Within HSE06-D3//r²SCAN+rVV10, Hf(NEt2)4 adsorbed on α-cristobalite SiO2(101) with 4.9 single silanols per nm² (coverage 0.61 per nm², intact) (remark: the same calculation in r2SCAN+rVV10 missed its lab check; at best metastable, as a reacted form is lower in r2SCAN+rVV10) is found to have an Ead (negative values indicate attraction to the surface) of -1.20 eV.

Within RPA+rSE@PBEsol//r²SCAN+rVV10, NH₃/Si(111):OH, with each top-layer Si bonded to a single OH (coverage 0.87 per nm², intact) (remark: not checked against measurements; an idealized termination) is found to have an Ead (negative values indicate attraction to the surface) of -0.73 eV.

MoO2Cl2 adsorbed on bare monoclinic HfO2(001) (coverage 0.95 per nm², intact) was studied in ωB97M-V//r²SCAN+rVV10 (remark: not checked against measurements; partly dissociated, with a bond stretched by over 18%; the surface is metastable, as it has a lower form; at best metastable, as a reacted form is lower in r2SCAN+rVV10; a bond of the surface opens), where its Ead (negative values indicate attraction to the surface) equals -3.91 eV.

O-precovered Ru(0001) (11.8 O per nm²) with adsorbed N₂H₄ (1.02 nm² cell) was studied in RPBE//rev-vdW-DF2 (remark: the same calculation in rev-vdW-DF2 missed its lab check on clean surfaces), where its adsorption energy, with more negative values meaning stronger binding equals -0.59 eV and its adsorption energy penalty vs. the clean surface (positive = weaker binding) equals 0.19 eV.

Within ωB97M-V//r²SCAN+rVV10, clean alpha-phase Al₂O₃(0001) substrate after NbCl₅ adsorption (coverage 0.73 per nm², intact) (remark: not checked against measurements; at best metastable, as a reacted form is lower in r2SCAN+rVV10) is found to have an Ead (negative values indicate attraction to the surface) of -3.13 eV.

Within HSE06-D3//r²SCAN+rVV10, TiBr4 adsorbed on bare anatase TiO2(101) (coverage 0.86 per nm², intact) (remark: not checked against measurements) is found to have an Ead (negative values indicate attraction to the surface) of -2.23 eV.